First-principles data

Compound, Space group, Functional, Remark, Calculated absorption onset energy minus bandgap [eV], Optical absorption edge at 10 μm⁻¹ (direct transitions only) [eV], α_direct at λ = 589 nm [per μm], Ideal solar conversion efficiency of a 0.5 micron thick PV cell without phonon-assisted absorption [%]
monoclinic C32Cl16CuN8, "C2/m, #12", r2SCAN+rVV10 shifted to the HSE06 gap, -, 0.15, 1.39, 2.0, 25.4
Cs2Na2ZrTe4, C222, r2SCAN+rVV10 shifted to the HSE06 gap, -, 0.23, 2.91, 0.00, 9.0
AgBi2CuO2Se2, P-4m2, r2SCAN shifted to the HSE06 gap + spin-orbit coupling, -, 0.22, 1.70, 30, 24.0
AcFeTcO6, P312, r2SCAN+U shifted to the HSE06 gap, -, 0.00, 1.42, 1.3, 31.8
Li2CrTc3O8, R3m, r2SCAN+U shifted to the HSE06 gap, -, 0.28, 1.10, 5.1, 18.1
monoclinic Rb2TbTe4Tm, "P2/m, #10", r2SCAN+rVV10 shifted to the HSE06 gap, 4f levels left out, 0.93, 2.95, 0.033, 5.5
monoclinic AsCMnNa2O7, "P21/m, #11", r2SCAN+U shifted to the HSE06 gap, -, 0.29, 2.61, 0.00, 7.7
monoclinic Ac2As2N2U, "C2/m, #12", r2SCAN shifted to the HSE06 gap, -, 0.38, 1.76, 22, 21.1